Calculated properties

In(NMe2)3 adsorbed on fluorinated bixbyite In2O3(111), with 10.1 F per nm², coverage 0.56 per nm², intact by r2SCAN+rVV10 (remark: the gap nearly closes, so it's sensitive to the cell and method; one of several forms of this termination; a bond of the surface opens) => shortest interfacial N-In bond, adsorbate N to substrate In 2.23 Å, shortest interfacial In-F bond, adsorbate In to substrate F 2.10 Å, largest Δd(In-N) on adsorption 0.125 Å, largest Δd(C-N) on adsorption 0.043 Å, largest Δd(C-H) on adsorption -0.012 Å